Relaxed structures from a DFT study of the aqueous equilibrium [GeCl(H2O)2]⁺ ⇌ [GeCl(OH)(H2O)] + H⁺

They can include metastable forms and fragments. Learned potentials proposed many of the starting structures.

A dissolved species (1 Cl, 1 Ge, 3 H and 2 O atoms, singlet), relaxed in B3LYP-D4 in a continuum of water:
7
pbc="F F F"
Ge 0.812 0.813 -0.438
Cl -1.042 2.166 -0.774
O -0.457 -0.962 -0.871
O 0.507 0.683 1.385
H 0.07 -1.78 -0.926
H 1.242 0.214 1.814
H -1.132 -1.133 -0.19

A dissolved species (1 Cl, 1 Ge, 5 H and 3 O atoms, singlet), relaxed in B3LYP-D4 in a continuum of water:
10
pbc="F F F"
Ge 0.081 0.638 -0.008
Cl -2.188 0.321 0.425
O 0.422 -1.189 -0.105
O 0.38 0.506 2.464
O -0.568 0.594 -2.407
H 0.023 -0.326 2.82
H 1.366 -1.336 -0.282
H -1.077 -0.206 -2.618
H 0.231 0.528 -2.956
H 1.329 0.47 2.666

A dissolved species (1 Cl, 1 Ge, 1 H and 1 O atoms, singlet), relaxed in B3LYP-D4 in a continuum of water:
4
pbc="F F F"
Ge -0.243 0.831 0.537
Cl -1.252 1.092 -1.485
O 0.488 -0.778 0.105
H 1.007 -1.145 0.843

A dissolved species (1 Cl, 1 Ge, 5 H and 3 O atoms, singlet), relaxed in B3LYP-D4 in a continuum of water:
10
pbc="F F F"
Ge 0.25 0.274 0.323
Cl 0.75 1.125 -1.789
O -0.893 -1.029 -0.35
O -1.655 1.866 0.33
O 2.108 -1.356 -0.103
H -1.306 -1.516 0.382
H -2.181 1.72 1.134
H -2.267 1.676 -0.4
H 2.249 -1.882 0.702
H 2.945 -0.879 -0.229

A dissolved species with 12 outer waters (1 Cl, 1 Ge, 27 H and 14 O atoms, singlet), relaxed in B3LYP-D4 in a continuum of water:
43
pbc="F F F"
Ge 3.214 1.043 -0.253
Cl 2.415 1.932 -2.295
O 2.047 -0.694 -0.442
O 1.886 1.844 0.772
H 2.516 -1.426 -0.955
H 2.023 1.611 1.719
H 1.833 -1.059 0.484
O -2.259 2.743 -1.181
H -2.401 3.702 -1.172
H -1.697 2.533 -0.387
O -2.02 -0.684 0.169
H -2.848 -0.264 -0.164
H -1.475 -0.884 -0.631
O 1.575 -1.539 1.983
H 0.613 -1.656 2.168
H 1.831 -0.765 2.535
O 1.953 0.846 3.381
H 0.989 0.942 3.604
H 2.447 1.064 4.185
O 0.973 -2.787 -3.561
H 0.512 -3.639 -3.532
H 0.408 -2.166 -3.037
O -4.143 0.749 -0.877
H -4.826 1.001 -0.236
H -3.592 1.558 -0.997
O 3.159 -2.551 -1.942
H 2.404 -2.747 -2.557
H 3.335 -3.384 -1.478
O -0.734 1.473 -3.105
H 0.175 1.773 -2.922
H -1.294 1.985 -2.474
O -1.136 -1.618 2.532
H -1.603 -2.405 2.849
H -1.568 -1.361 1.679
O -0.315 -0.978 -1.953
H -0.511 -0.124 -2.416
H 0.486 -0.789 -1.416
O -0.754 0.973 3.579
H -0.955 0.03 3.396
H -0.847 1.389 2.69
O -0.827 1.746 0.879
H -1.146 0.843 0.643
H 0.156 1.741 0.737

A dissolved species with 12 outer waters (1 Cl, 1 Ge, 29 H and 15 O atoms, singlet), relaxed in B3LYP-D4 in a continuum of water:
46
pbc="F F F"
Ge -0.63 2.501 0.004
Cl -2.933 2.105 0.288
O -0.186 0.683 0.155
O -0.477 2.202 3.613
O -0.796 2.372 -2.09
H -0.627 1.272 3.335
H 0.765 0.534 -0.056
H -1.533 1.802 -2.469
H 0.049 1.972 -2.444
H 0.426 2.405 3.283
O -3.568 -1.124 -0.202
H -3.505 -0.154 -0.118
H -2.702 -1.374 -0.607
O 1.406 1.074 -2.907
H 2.081 1.481 -3.47
H 1.876 0.739 -2.101
O -0.406 -0.846 -3.699
H 0.339 -0.216 -3.547
H -0.144 -1.413 -4.439
O 3.254 0.327 1.949
H 4.159 0.163 2.253
H 2.724 -0.476 2.215
O -0.992 -1.578 -1.076
H -0.753 -0.711 -0.655
H -0.833 -1.429 -2.035
O 1.681 -1.812 2.448
H 0.804 -1.375 2.586
H 1.614 -2.188 1.543
O 2.43 -0.03 -0.653
H 2.875 0.185 0.199
H 2.201 -0.985 -0.586
O -0.678 -0.415 2.594
H -0.554 -0.045 1.684
H -1.524 -0.924 2.561
O 1.421 -2.582 -0.249
H 1.671 -3.416 -0.674
H 0.509 -2.367 -0.572
O -3.076 -1.786 2.421
H -3.305 -1.61 1.473
H -2.966 -2.747 2.478
O -2.568 0.765 -3.239
H -1.894 0.121 -3.564
H -2.946 1.167 -4.036
O 2.107 2.733 2.643
H 2.661 3.13 3.331
H 2.543 1.871 2.433
